First-principles data

We ran BEEF-vdW on a neutral In-on-Au antisite (next to 5 Au, 4 In and 1 Sn) in Au6In2Sn [C2/m] (27-atom cell) and found that its average DOS within approximately ±0.4 eV of the Fermi level is 0.333 states/eV per atom.

We ran HSE06 hybrid DFT on a neutral missing W atom (v(W)) (site 2 of 4) in TaW4S9Te [R3m, #160] (cell size N_atoms = 45) and found that its average DOS within approximately ±0.4 eV of the Fermi level is 0.178 states/eV per atom.